{"compound": "Be8Ge7SiAs4P12", "space_group": "P1", "method": "r²SCANh", "magnetic moment [μB per atom]": 0.00}
{"compound": "PbAl₂Te₄", "space_group": "P4/nbm", "method": "HSEsol", "magnetic moment [μB per atom]": 0.00}
{"compound": "Ir₂GaGe₂", "space_group": "P3̄m1", "method": "r2SCAN meta-GGA", "magnetic moment [μB per atom]": 0.00}
{"compound": "KAg₇Al₈O₁₆", "space_group": "P1", "method": "r²SCANh", "magnetic moment [μB per atom]": 0.00}
{"compound": "GeSb₄Se₄", "space_group": "P3̄m1", "method": "r2SCAN meta-GGA", "magnetic moment [μB per atom]": 0.00}
{"compound": "KSbO₂", "space_group": "C2/c", "method": "r2SCAN meta-GGA", "magnetic moment [μB per atom]": 0.00}
{"compound": "Zr3N2", "space_group": "Fddd", "method": "r²SCAN+rVV10", "magnetic moment [μB per atom]": 0.00}
{"compound": "hexagonal GeSb₄Te₇", "space_group": "P3̄m1", "method": "r2SCAN meta-GGA", "magnetic moment [μB per atom]": 0.00}